First-principles data

Crystal; Space group; Theory; Electron effective mass [m0]
C₁₅H₁₆F₃NO₄; P-1; r2SCAN+rVV10; 3.30